{"formula": "GaSrP", "sg": "P4/nmm", "xc": "DFT-PBEsol", "volume [Å³/atom]": 26.0}
{"formula": "Ca2SCl2", "sg": "P-3m1", "xc": "rVV10", "bulk modulus [GPa]": 29}
{"formula": "NbFePb2O6", "sg": "P4/mmm", "xc": "DFT-r2SCAN", "formation energy [eV/atom]": -1.93}
{"formula": "AgSnSr2N", "sg": "P4/mmm", "xc": "DFT-PBEsol", "remark": "doubtful", "Drude plasma energy (along c) [eV]": 4.576}
{"formula": "Ag2CuAl", "sg": "P4mm", "xc": "DFT-HSE06", "remark": "doubtful: it includes the strain energy of another functional's geometry", "formation energy [eV/atom]": -0.07}
{"formula": "V2Ru3Zn", "sg": "P4/mmm", "xc": "HSE12", "bulk modulus [GPa]": 253}
{"formula": "Pb2Hg3Cs2S8", "sg": "P-1", "xc": "DFT-HSE06", "computed smallest direct gap [eV]": 2.092}
{"formula": "Tl2BaS2Se2", "sg": "Cccm", "xc": "DFT-HSE06", "computed smallest direct gap [eV]": 2.156}
{"formula": "Zr2Pt2GeSn", "sg": "R3m", "xc": "DFT-r2SCAN", "density [g/cm³]": 10.25, "mean distance to the nearest neighbour [Å]": 2.676, "lattice constant a [Å]": 4.437, "lattice constant c [Å]": 21.77, "mean distance from the Sn site to its 4 nearest neighbours [Å]": 2.739}
{"formula": "Al2Pd2MgBa", "sg": "P-3m1", "xc": "PET-MAD-S 1.6 (machine-learned potential)", "lowest optical phonon at the zone centre (negative if imaginary) [cm⁻¹]": 50.10}
{"formula": "Zn5S3SeTe", "sg": "R3m", "xc": "DFT-r2SCAN", "lattice constant a [Å]": 3.954, "lattice constant c [Å]": 48.55, "density [g/cm³]": 4.773, "mean distance to the nearest neighbour [Å]": 2.382}
{"formula": "B2NP", "sg": "P-4m2", "xc": "PET-OMat-S (machine-learned potential)", "volume [Å³/atom]": 8.6}